Computed values

[r2SCAN ΔSCF on r2SCAN+rVV10 geometries] pristine monoclinic HfO₂(001), C atom (bonded to 2 O, and to O and Hf of the surface) of intact adsorbed CO2, at a coverage of 0.95/nm² (remark: its lab check passed, but had no case like this; the surface is metastable, as it has a lower form; less sure, as electrons probably drifted into a level that the hole pulls down): core-level C 1s binding energy (from the vacuum level of the adsorbate-free surface, calibrated to one measured line) = 295.85 eV